Task: estimate the r2SCAN result for Ba2La2Ag2SeS5 (space group Cm).
Answer: mean electronic relative permittivity 6.001 and long-wavelength refractive index (mean over directions) 2.450

Q: What does HSE06 give for V5Cr3 (space group R32, rhombohedral)?
A: The computed band gap is 0.0 eV.